{"formula": "amorphous GeSe2", "case": "reaction Se-Se + HCl → Se-Cl + H-Se of one molecule with one Se-Se bond, at one 2.44 Å bond picked as typical, with the attacked Se bonded to 1 Ge and 1 Se, and the leaving Se to 1 Ge and 1 Se at an angle of 93° to the bond, with the molecule beside it, before it reacts", "xc": "r²SCAN+rVV10", "remark": "a learned potential made the glass", "Bader effective charge of the Se being attacked [e]": -0.27, "Bader charge on the leaving Se atom [e]": -0.22, "Bader charge of the molecule-derived Cl [e]": -0.38, "AIM charge on the hydrogen atom being transferred [e]": 0.32}